We ran DFT-r2SCAN on Ni3Mn2O7 (Cmc21, no. 36) and found that its maximum site-projected spin moment is 3.180 μB.